First-principles data

r2SCAN ΔSCF gives an Ag-on-Hf substitution (Ag<sub>Hf</sub>) in monoclinic HfO<sub>2</sub> (charge -3, atom: Hf with 7 O at 1.93 to 2.33 Å, 3.9 Å from the defect) (remark: such values missed their lab check, which had only other elements; the frozen core may make Hf's shifts 10 to 20% too large) a binding-energy shift of the Hf 4f photoemission peak from its position in the defect-free material of -0.92 eV, an initial-state term of ΔE<sub>B</sub>(Hf 4f) (defective minus perfect crystal) of -0.85 eV and a screening contribution to the Hf 4f binding-energy shift with respect to the pristine crystal of -0.07 eV.
r2SCAN ΔSCF predicts that an oxygen divacancy (v<sub>O</sub>–v<sub>O</sub>) in HfO<sub>4</sub>Zr (space group Pc, No. 7) (polar orthorhombic phase, Hf and Zr in alternate (001) planes, charge +2, on the O site with 2 Hf at 2.04 to 2.13 Å and 1 Zr at 2.17 Å and the O site with 2 Hf at 2.12 to 2.24 Å and 2 Zr at 2.15 to 2.26 Å, atom: Hf with 6 O at 2.05 to 2.72 Å, 1.9 Å from the defect) (remark: such values missed their lab check, which had only other elements; the frozen core may make Hf's shifts 10 to 20% too large) has a binding-energy shift of the Hf 4f photoemission peak from its position in the defect-free material of 0.04 eV, an initial-state term of ΔE<sub>B</sub>(Hf 4f) (defective minus perfect crystal) of 0.44 eV and a screening contribution to the Hf 4f binding-energy shift with respect to the pristine crystal of -0.40 eV.